AlClF<sub>2</sub>* on Al-terminated Al<sub>3</sub>Ti(110) by optB88-vdW//rev-vdW-DF2 (remark: the same calculation in rev-vdW-DF2 missed its lab check) -> energy of adsorption (negative = exothermic) -2.21 eV, formation energy taking Al(s), HCl(g), HF(g) and H<sub>2</sub>(g) as the reference states -6.02 eV
PCl<sub>3</sub> on clean α-Al<sub>2</sub>O<sub>3</sub>(0001), undissociated, 0.73 molecules/nm² by r2SCAN+rVV10 (remark: not checked against measurements; at best metastable, as a reacted form is lower in r2SCAN+rVV10) -> adsorption energy, defined as E(adsorbate/surface) − E(surface) − E(free adsorbate) -0.82 eV
Mo(N(CH3)2)4 adsorbed on Mo(111) by optB88-vdW//rev-vdW-DF2 (remark: the same calculation in rev-vdW-DF2 missed its lab check) -> energy of adsorption (negative = exothermic) -3.58 eV, formation energy taking Mo(s), CH<sub>4</sub>(g), NH<sub>3</sub>(g) and H<sub>2</sub>(g) as the reference states 5.26 eV
iPrOH adsorbed on fluorinated β-Ga2O3(010), with 2.9 terminal F and 8.7 bridging F per nm², undissociated, 0.73 molecules/nm² by RPBE-D3//r2SCAN+rVV10 (remark: not checked against measurements; the surface is metastable, as it has a lower form; a bond of the surface opens) -> adsorption energy, defined as E(adsorbate/surface) − E(surface) − E(free adsorbate) -1.51 eV
MoO<sub>2</sub>Cl<sub>2</sub> adsorbed on Ge(100)-(2×1) with one OH and one H per dimer, all OH on the same side of the row, undissociated, 0.78 molecules/nm² by HSE06-D3//r2SCAN+rVV10 (remark: not checked against measurements) -> adsorption energy, defined as E(adsorbate/surface) − E(surface) − E(free adsorbate) -1.27 eV
W(110) with adsorbed AlCl₃ by optB88-vdW//rev-vdW-DF2 (remark: the same calculation in rev-vdW-DF2 missed its lab check; some starts fell apart, so it may be short-lived) -> energy of adsorption (negative = exothermic) -2.43 eV, formation energy referenced to solid Al and gas-phase HCl and H<sub>2</sub> -5.71 eV
AlH<sub>3</sub> adsorbed on the Al/Co-terminated CoAl(110) surface by rev-vdW-DF2 (remark: this method missed its lab check) -> energy of adsorption (negative = exothermic) -3.63 eV, reaction energy for formation from Al(s) and H<sub>2</sub>(g) -2.25 eV
Si(OMe)4 adsorbed on α-cristobalite SiO2(101) with 4.9 single silanols per nm², undissociated, 0.61 molecules/nm² by r2SCAN+rVV10 (remark: this method missed its lab check) -> adsorption energy, defined as E(adsorbate/surface) − E(surface) − E(free adsorbate) -1.02 eV